First-principles data

Compound	Space group	Theory	Hill shear modulus [GPa]	Hill-averaged Young's modulus [GPa]
Zn$_5$S$_2$SeTe$_2$	Imm2, No. 44	Stillinger-Weber (force field)	28.58	76.91